DFT results

Calculations on SrPbSO6 (space group P312) with r2SCAN meta-GGA yield a static dielectric constant of 14.6. Calculations on LaGdLu2Co4Si4 (space group No. 44) with LDA+U yield a density of states within about 0.4 eV of the Fermi level of 0.817 states/eV per atom, a spin polarisation near the Fermi level of 5.04 % and a largest spin moment on one atom of 6.955 μB. Calculations on TiNbSiC (space group No. 187) with HSE06 hybrid DFT yield a volume of 13.1 Å³ per atom. With SCAN, we obtain for BeCd3Te3S (space group No. 8) (remark: doubtful: it includes the strain energy of another functional's geometry) a formation energy of -0.54 eV per atom. Calculations on Ta3InB (space group Pm-3m) with DFT (PBEsol) yield a volume of 16.5 Å³ per atom. With rev-vdW-DF2, we obtain for TaRu2 (space group No. 139) a density of states within about 0.2 eV of the Fermi level of 0.855 states/eV per atom and a mean Fermi velocity of 4.017 10⁵ m/s. Calculations on TiIr (space group No. 62) with DFT (PBEsol) yield a density of states within about 0.2 eV of the Fermi level of 0.830 states/eV per atom, a shear modulus (Hill average) of 64.08 GPa, a Young's modulus (Hill average) of 175.5 GPa, a Poisson's ratio (Hill average) of 0.370, a longitudinal speed of sound in a polycrystal of 4.801 km/s and a transverse speed of sound in a polycrystal of 2.184 km/s. Calculations on Zr6AlSn (space group No. 123) with DFT (PBEsol) yield a phonon-limited resistivity at 300 K of 61.0 μΩ cm. With DFT-LDA, we obtain for Li3ClBr2 (space group Imm2) a calculated band gap of 4.90 eV. Calculations on SrSnSe2 (space group Cm) with DFT (PBEsol) (remark: doubtful: the gap is so narrow that the bands may be inverted) yield a hole mass (harmonic mean over directions) of 0.114 m_e. Calculations on In2Ga2PAs3 (space group Pmm2) with HSE06 hybrid DFT yield a volume of 24.9 Å³ per atom. With DFT (PBEsol), we obtain for CaSn2Sb (space group No. 123) (-1.5% biaxial strain in the (001) plane) (remark: without LO-TO splitting) a highest zone-center phonon of 191 cm⁻¹.